Calculated properties

Ga2MgSiN4 in I-42m, no. 121 by DFT (r2SCAN) -> crystal density 4.69 g cm⁻³, energy relative to competing phases 29 meV per atom, cohesive energy 4.87 eV atom⁻¹